Calculated properties

According to r2SCAN+D3(BJ), N₃I [#36] (P = 4 GPa) has a mh* (harmonic average over directions) of 3.420 m_0. According to DFT-LDA, Ti₄MoCo [#65] (remark: doubtful: it includes the strain energy of another functional's geometry) has an E_form of -0.17 eV per atom. According to HSE06+BSE, Sr₂GeO₂S₂ [#12] has a binding energy of the first direct exciton of 0.661 eV, an energy of the lowest optically active exciton of 3.081 eV and a refractive index n at 589 nm with electron-hole interaction of 2.497. At the MACE-MPA-0 (machine-learned potential) level, NaFeP [#129] (P = 4.5 GPa) shows a volume of 15.0 Å^3/atom. At the r2SCAN meta-GGA level, Rb₃AgNa₂Li₂Te₄ [#42] shows an E_form of -0.99 eV per atom. At the HSE06 hybrid DFT level, Pt5GaAs [P4/mmm] shows a theoretical bandgap of 0.00 eV. At the PET-OMat-S (machine-learned potential) level, NaCrSe₂ [#164] shows an E_form of -0.81 eV per atom. According to r2SCAN+D3(BJ), CH₆BF₄N₃ [#160] (P = 6 GPa) has a mh* (harmonic average over directions) of 2.590 m_0.